Task: estimate the GFN1-xTB (tight binding) result for zincblende germanium carbide [F$\bar{4}$3m].
Answer: energy of mixing from Ge and C in the Fd-3m structure 1050 meV/atom